Simulation summary

Crystal & Symmetry & Case & Method & Remark & Result \\
\hline
HgIn4P4S & #160 & arsenic-for-sulfur substitution, 1 out of 4 & BEEF-vdW & doubtful: the moment doesn't fit the electron count, so bands are partly filled on this k-mesh & net spin magnetic moment per cell 0.550 μ_B; largest on-site spin moment 0.106 μ_B \\
delafossite CuGaO2 & #166 & zirconium-for-copper substitution, dopant: Zr, 25% & PBEsol+SOC & doubtful: the moment doesn't fit the electron count, so bands are partly filled on this k-mesh & net spin magnetic moment per cell 1.119 μ_B; largest on-site spin moment 0.469 μ_B; max. abs. orbital moment on a single atom 0.054 μ_B \\
Ti3Sn12S15P2Se13 & Cm & far pair & LDA & doubtful & net spin magnetic moment per cell 0.067 μ_B \\
8H-SiC & - & indium-for-silicon substitution (site 3 of 4), dopant: In, 12.5% & r²SCAN+rVV10 & doubtful & net spin magnetic moment per cell 0.235 μ_B; largest on-site spin moment 0.154 μ_B \\
ordered Sc0.8Al0.2N & #87 & neutral vacancy on the nitrogen sublattice (next to 2 Al and 4 Sc), 30 atoms/cell & WC & doubtful & net spin magnetic moment per cell 0.001 μ_B; largest on-site spin moment 0.000 μ_B \\
CaTiN2 & #59 & silicon-for-nitrogen substitution (6-fold site), 1 out of 16 & BLYP & doubtful & net spin magnetic moment per cell 0.333 μ_B; largest on-site spin moment 0.179 μ_B \\
MnZnF4 & #30 & neutral vacancy on the fluorine sublattice (next to 1 Mn and 2 Zn), 24 atoms/cell & PBEsol & not the ground state & net spin magnetic moment per cell 19 μ_B; largest on-site spin moment 4.317 μ_B \\
Mg3BN3 & #194 & selenium-for-boron substitution, dopant: Se, 25% & r2SCAN & doubtful & net spin magnetic moment per cell 0.102 μ_B; largest on-site spin moment 0.026 μ_B \\